Relaxed structures from a DFT study of atomic O adsorbed on Mo(321) precovered with 7.8 O per nm²

They can include metastable forms and reference structures, such as a clean host or a free molecule. Learned potentials proposed many of the starting structures, and made any amorphous part.

A slab (Mo99O14), relaxed in rev-vdW-DF2 with the first 45 atoms held:
113
Lattice="13.6343 0 0 -5.9991 12.2436 0 0 0 22.5" pbc="T T F"
Mo 0 0 6
Mo 2.363 1.36 6
Mo 4.727 2.721 6
Mo 7.09 4.081 6
Mo 9.453 5.442 6
Mo -1.818 6.802 6
Mo 0.545 8.162 6
Mo 2.909 9.523 6
Mo 5.272 10.883 6
Mo 9.271 0.291 6.841
Mo 11.635 1.652 6.841
Mo 0.364 3.012 6.841
Mo 2.727 4.373 6.841
Mo 5.09 5.733 6.841
Mo 7.453 7.093 6.841
Mo -3.818 8.454 6.841
Mo -1.454 9.814 6.841
Mo 0.909 11.175 6.841
Mo 4.908 0.583 7.683
Mo 7.272 1.943 7.683
Mo 9.635 3.304 7.683
Mo -1.636 4.664 7.683
Mo 0.727 6.025 7.683
Mo 3.09 7.385 7.683
Mo 5.454 8.745 7.683
Mo 7.817 10.106 7.683
Mo -3.454 11.466 7.683
Mo 0.545 0.875 8.525
Mo 2.909 2.235 8.525
Mo 5.272 3.595 8.525
Mo 7.635 4.956 8.525
Mo 9.998 6.316 8.525
Mo -1.272 7.677 8.525
Mo 1.091 9.037 8.525
Mo 3.454 10.397 8.525
Mo 5.817 11.758 8.525
Mo 9.817 1.166 9.366
Mo 12.18 2.526 9.366
Mo 0.909 3.887 9.366
Mo 3.272 5.247 9.366
Mo 5.636 6.608 9.366
Mo 7.999 7.968 9.366
Mo -3.272 9.328 9.366
Mo -0.909 10.689 9.366
Mo 1.454 12.049 9.366
Mo 3.09 0.105 10.214
Mo 5.471 1.458 10.209
Mo 7.821 2.844 10.209
Mo 10.198 4.182 10.213
Mo -1.089 5.559 10.218
Mo 1.283 6.909 10.216
Mo 3.642 8.276 10.204
Mo 6.003 9.635 10.212
Mo -5.262 10.991 10.206
Mo 12.414 0.415 11.061
Mo 1.136 1.765 11.069
Mo 3.5 3.13 11.068
Mo 5.868 4.502 11.051
Mo 8.22 5.867 11.068
Mo -3.044 7.224 11.064
Mo -0.695 8.583 11.084
Mo 1.68 9.935 11.053
Mo 4.038 11.309 11.073
Mo 8.038 0.689 11.914
Mo 10.392 2.076 11.889
Mo -0.853 3.397 11.903
Mo 1.482 4.782 11.887
Mo 3.866 6.135 11.899
Mo 6.187 7.524 11.894
Mo 8.573 8.871 11.901
Mo -2.694 10.235 11.915
Mo -0.331 11.582 11.887
Mo 1.919 7.82 12.748
Mo 3.74 1.024 12.759
Mo 6.104 2.383 12.783
Mo 8.452 3.752 12.751
Mo 10.837 5.127 12.806
Mo -0.428 6.436 12.811
Mo 4.252 9.21 12.791
Mo 6.643 10.551 12.752
Mo -4.651 11.939 12.806
Mo 4.008 4.022 13.478
Mo 8.695 6.747 13.483
Mo -0.12 9.395 13.52
Mo 4.619 12.15 13.519
Mo 12.867 1.273 13.582
Mo 1.771 2.567 13.589
Mo 6.434 5.292 13.567
Mo -2.55 8.012 13.614
Mo 2.151 10.751 13.57
Mo -0.371 4.149 14.226
Mo 6.086 0.17 14.284
Mo 8.539 1.374 14.312
Mo 10.797 2.941 14.3
Mo 1.98 5.422 14.342
Mo 4.26 6.954 14.292
Mo 6.685 8.165 14.327
Mo -4.644 9.708 14.302
Mo -2.193 10.883 14.326
O 5.707 3.583 14.43
O -0.735 7.691 14.437
O 3.952 10.439 14.428
O 1.016 0.869 14.456
O 10.354 6.272 14.454
O 4.209 0.527 14.759
O 8.921 3.268 14.766
O 2.383 7.322 14.759
O 7.102 10.051 14.752
O -1.159 2.543 15.206
O 1.368 3.803 15.245
O 5.974 6.543 15.202
O -2.944 9.314 15.239
O 1.804 12.013 15.199

A slab (Mo99O14), relaxed in rev-vdW-DF2 with the first 45 atoms held:
113
Lattice="13.6343 0 0 -5.9991 12.2436 0 0 0 22.5" pbc="T T F"
Mo 0 0 6
Mo 2.363 1.36 6
Mo 4.727 2.721 6
Mo 7.09 4.081 6
Mo 9.453 5.442 6
Mo -1.818 6.802 6
Mo 0.545 8.162 6
Mo 2.909 9.523 6
Mo 5.272 10.883 6
Mo 9.271 0.291 6.841
Mo 11.635 1.652 6.841
Mo 0.364 3.012 6.841
Mo 2.727 4.373 6.841
Mo 5.09 5.733 6.841
Mo 7.453 7.093 6.841
Mo -3.818 8.454 6.841
Mo -1.454 9.814 6.841
Mo 0.909 11.175 6.841
Mo 4.908 0.583 7.683
Mo 7.272 1.943 7.683
Mo 9.635 3.304 7.683
Mo -1.636 4.664 7.683
Mo 0.727 6.025 7.683
Mo 3.09 7.385 7.683
Mo 5.454 8.745 7.683
Mo 7.817 10.106 7.683
Mo -3.454 11.466 7.683
Mo 0.545 0.875 8.525
Mo 2.909 2.235 8.525
Mo 5.272 3.595 8.525
Mo 7.635 4.956 8.525
Mo 9.998 6.316 8.525
Mo -1.272 7.677 8.525
Mo 1.091 9.037 8.525
Mo 3.454 10.397 8.525
Mo 5.817 11.758 8.525
Mo 9.817 1.166 9.366
Mo 12.18 2.526 9.366
Mo 0.909 3.887 9.366
Mo 3.272 5.247 9.366
Mo 5.636 6.608 9.366
Mo 7.999 7.968 9.366
Mo -3.272 9.328 9.366
Mo -0.909 10.689 9.366
Mo 1.454 12.049 9.366
Mo 3.108 0.104 10.211
Mo 5.453 1.474 10.211
Mo 7.825 2.829 10.211
Mo 10.191 4.191 10.208
Mo -1.086 5.549 10.216
Mo 1.289 6.91 10.209
Mo 3.637 8.28 10.21
Mo 6.015 9.624 10.207
Mo -5.266 11.004 10.209
Mo 3.508 3.15 11.033
Mo 12.418 0.416 11.052
Mo 1.134 1.79 11.064
Mo 5.855 4.505 11.069
Mo 8.231 5.856 11.053
Mo -3.049 7.22 11.072
Mo -0.675 8.573 11.058
Mo 1.671 9.938 11.072
Mo 4.039 11.303 11.065
Mo 7.992 0.71 11.904
Mo 10.406 2.047 11.901
Mo -0.891 3.42 11.909
Mo 1.474 4.79 11.895
Mo 3.855 6.142 11.919
Mo 6.219 7.504 11.886
Mo 8.588 8.849 11.916
Mo -2.697 10.226 11.89
Mo -0.324 11.561 11.947
Mo 8.458 3.734 12.746
Mo 4.275 9.184 12.747
Mo 3.709 1.072 12.781
Mo 6.078 2.424 12.787
Mo 10.796 5.109 12.796
Mo -0.448 6.449 12.755
Mo 1.894 7.838 12.804
Mo 6.644 10.543 12.781
Mo -4.627 11.922 12.761
Mo 1.67 2.66 13.432
Mo 6.434 5.345 13.505
Mo -2.465 8.034 13.519
Mo 4.534 12.184 13.475
Mo 12.991 1.194 13.573
Mo 3.956 3.977 13.573
Mo 8.697 6.662 13.574
Mo -0.223 9.398 13.58
Mo 2.307 10.715 13.572
Mo 6.061 0.151 14.33
Mo 8.478 1.328 14.327
Mo 10.798 2.858 14.294
Mo -0.397 4.055 14.335
Mo 1.896 5.631 14.302
Mo 4.361 6.835 14.322
Mo 6.619 8.339 14.287
Mo -4.535 9.53 14.31
Mo -2.299 11.028 14.325
O 5.743 3.649 14.421
O 10.492 6.33 14.436
O 6.235 11.743 14.425
O 1.571 9.021 14.452
O 8.916 3.222 14.748
O -4.195 11.425 14.745
O 4.199 0.736 14.775
O 0.01 5.939 14.768
O 4.748 8.724 14.765
O -1.118 2.436 15.2
O 3.616 5.246 15.213
O 8.346 7.944 15.201
O -0.604 10.603 15.209
O 1.803 11.941 15.195

A slab (Mo99O14), relaxed in rev-vdW-DF2 with the first 45 atoms held:
113
Lattice="13.6343 0 0 -5.9991 12.2436 0 0 0 22.5" pbc="T T F"
Mo 0 0 6
Mo 2.363 1.36 6
Mo 4.727 2.721 6
Mo 7.09 4.081 6
Mo 9.453 5.442 6
Mo -1.818 6.802 6
Mo 0.545 8.162 6
Mo 2.909 9.523 6
Mo 5.272 10.883 6
Mo 9.271 0.291 6.841
Mo 11.635 1.652 6.841
Mo 0.364 3.012 6.841
Mo 2.727 4.373 6.841
Mo 5.09 5.733 6.841
Mo 7.453 7.093 6.841
Mo -3.818 8.454 6.841
Mo -1.454 9.814 6.841
Mo 0.909 11.175 6.841
Mo 4.908 0.583 7.683
Mo 7.272 1.943 7.683
Mo 9.635 3.304 7.683
Mo -1.636 4.664 7.683
Mo 0.727 6.025 7.683
Mo 3.09 7.385 7.683
Mo 5.454 8.745 7.683
Mo 7.817 10.106 7.683
Mo -3.454 11.466 7.683
Mo 0.545 0.875 8.525
Mo 2.909 2.235 8.525
Mo 5.272 3.595 8.525
Mo 7.635 4.956 8.525
Mo 9.998 6.316 8.525
Mo -1.272 7.677 8.525
Mo 1.091 9.037 8.525
Mo 3.454 10.397 8.525
Mo 5.817 11.758 8.525
Mo 9.817 1.166 9.366
Mo 12.18 2.526 9.366
Mo 0.909 3.887 9.366
Mo 3.272 5.247 9.366
Mo 5.636 6.608 9.366
Mo 7.999 7.968 9.366
Mo -3.272 9.328 9.366
Mo -0.909 10.689 9.366
Mo 1.454 12.049 9.366
Mo 3.104 0.106 10.207
Mo 5.45 1.471 10.212
Mo 7.826 2.819 10.206
Mo 10.172 4.204 10.202
Mo -1.08 5.545 10.2
Mo 1.282 6.924 10.203
Mo 3.64 8.27 10.227
Mo 6.011 9.627 10.204
Mo -5.265 10.979 10.224
Mo -0.677 8.589 11.026
Mo 12.403 0.421 11.068
Mo 1.142 1.77 11.059
Mo 3.492 3.129 11.069
Mo 5.85 4.495 11.072
Mo 8.204 5.862 11.051
Mo -3.069 7.228 11.073
Mo 1.671 9.939 11.081
Mo 4.048 11.286 11.058
Mo 8.026 0.693 11.879
Mo 10.39 2.041 11.909
Mo -0.896 3.429 11.891
Mo 1.493 4.761 11.901
Mo 3.826 6.147 11.894
Mo 6.216 7.494 11.898
Mo 8.57 8.858 11.942
Mo -2.699 10.229 11.908
Mo -0.333 11.585 11.924
Mo 10.804 5.1 12.721
Mo -0.464 6.477 12.722
Mo 3.703 1.053 12.801
Mo 6.091 2.393 12.757
Mo 8.453 3.747 12.765
Mo 1.863 7.796 12.846
Mo 4.286 9.157 12.753
Mo 6.606 10.542 12.782
Mo -4.633 11.899 12.756
Mo 12.975 1.246 13.508
Mo 6.356 5.426 13.491
Mo -2.468 8.065 13.455
Mo 2.243 10.777 13.52
Mo 1.565 2.642 13.571
Mo 4.113 3.916 13.585
Mo 8.744 6.65 13.644
Mo -0.233 9.403 13.588
Mo 4.522 12.1 13.562
Mo 1.947 5.525 14.223
Mo 6.175 0.026 14.318
Mo 8.445 1.528 14.274
Mo 10.893 2.724 14.298
Mo -0.517 4.347 14.29
Mo -2.321 11.093 14.327
O 8.06 4.925 14.424
Mo 4.321 6.786 14.357
Mo 6.634 8.402 14.414
O 1.583 9.099 14.431
Mo -4.471 9.491 14.42
O 6.315 11.777 14.419
O 3.349 2.229 14.45
O 11.229 4.628 14.741
O 6.577 1.916 14.761
O 4.689 8.666 14.764
O -4.23 11.44 14.764
O 9.839 7.674 14.966
O 10.158 1.123 15.193
O 1.16 3.92 15.189
O 3.697 5.149 15.225
O -0.58 10.688 15.208
O 7.726 9.058 15.74

A slab (Mo99O13), relaxed in rev-vdW-DF2 with the first 45 atoms held:
112
Lattice="13.6343 0 0 -5.9991 12.2436 0 0 0 22.5" pbc="T T F"
Mo 0 0 6
Mo 2.363 1.36 6
Mo 4.727 2.721 6
Mo 7.09 4.081 6
Mo 9.453 5.442 6
Mo -1.818 6.802 6
Mo 0.545 8.162 6
Mo 2.909 9.523 6
Mo 5.272 10.883 6
Mo 9.271 0.291 6.841
Mo 11.635 1.652 6.841
Mo 0.364 3.012 6.841
Mo 2.727 4.373 6.841
Mo 5.09 5.733 6.841
Mo 7.453 7.093 6.841
Mo -3.818 8.454 6.841
Mo -1.454 9.814 6.841
Mo 0.909 11.175 6.841
Mo 4.908 0.583 7.683
Mo 7.272 1.943 7.683
Mo 9.635 3.304 7.683
Mo -1.636 4.664 7.683
Mo 0.727 6.025 7.683
Mo 3.09 7.385 7.683
Mo 5.454 8.745 7.683
Mo 7.817 10.106 7.683
Mo -3.454 11.466 7.683
Mo 0.545 0.875 8.525
Mo 2.909 2.235 8.525
Mo 5.272 3.595 8.525
Mo 7.635 4.956 8.525
Mo 9.998 6.316 8.525
Mo -1.272 7.677 8.525
Mo 1.091 9.037 8.525
Mo 3.454 10.397 8.525
Mo 5.817 11.758 8.525
Mo 9.817 1.166 9.366
Mo 12.18 2.526 9.366
Mo 0.909 3.887 9.366
Mo 3.272 5.247 9.366
Mo 5.636 6.608 9.366
Mo 7.999 7.968 9.366
Mo -3.272 9.328 9.366
Mo -0.909 10.689 9.366
Mo 1.454 12.049 9.366
Mo 3.09 0.103 10.218
Mo 5.473 1.454 10.209
Mo 7.823 2.84 10.21
Mo 10.199 4.182 10.214
Mo -1.091 5.562 10.223
Mo 1.272 6.905 10.206
Mo 3.647 8.285 10.201
Mo 6 9.634 10.224
Mo -5.263 10.993 10.209
Mo 12.414 0.416 11.063
Mo 1.136 1.763 11.075
Mo 3.502 3.12 11.063
Mo 5.872 4.494 11.053
Mo 8.217 5.867 11.072
Mo -3.049 7.228 11.068
Mo -0.703 8.59 11.089
Mo 1.674 9.937 11.053
Mo 4.037 11.308 11.082
Mo 8.041 0.691 11.916
Mo 10.395 2.081 11.886
Mo -0.853 3.403 11.91
Mo 1.491 4.777 11.873
Mo 3.865 6.13 11.864
Mo 6.188 7.521 11.893
Mo 8.566 8.876 11.903
Mo -2.698 10.239 11.92
Mo -0.326 11.576 11.897
Mo 1.929 7.808 12.702
Mo 3.744 1.023 12.764
Mo 6.109 2.386 12.781
Mo 8.458 3.76 12.758
Mo 10.84 5.136 12.81
Mo -0.41 6.442 12.831
Mo 4.215 9.151 12.832
Mo 6.633 10.548 12.757
Mo -4.655 11.954 12.817
Mo 4.013 4.013 13.464
Mo 8.69 6.751 13.49
Mo -0.104 9.372 13.538
Mo 4.624 12.152 13.525
Mo 12.877 1.297 13.584
Mo 1.767 2.611 13.604
Mo 6.433 5.295 13.585
Mo -2.558 8.021 13.614
Mo 2.152 10.733 13.584
Mo -0.338 4.172 14.24
Mo 2.045 5.535 14.231
Mo 4.243 6.885 14.217
Mo 6.093 0.162 14.287
Mo 8.547 1.37 14.308
Mo 10.811 2.95 14.302
Mo 6.673 8.14 14.348
Mo -4.656 9.704 14.305
Mo -2.195 10.883 14.326
O 5.707 3.575 14.43
O 3.978 10.457 14.428
O 1.026 0.899 14.46
O 10.352 6.277 14.456
O -0.762 7.685 14.454
O 4.217 0.526 14.758
O 8.931 3.263 14.767
O 7.087 10.032 14.75
O -1.146 2.567 15.215
O 1.407 3.895 15.234
O 5.969 6.544 15.245
O -2.953 9.323 15.242
O 1.817 12.011 15.201
